crystal & symmetry & case & functional & shortest Si-C distance (among the unstrained crystal's neighbours, at the highest stress) [Å] & longest Si-C distance (among the unstrained crystal's neighbours, at the highest stress) [Å] \\
\hline
hexagonal SiC & P6₃mc & wurtzite structure, in tension along [10-10], other stresses relaxed & r2SCAN & 1.89 & 2.21 \\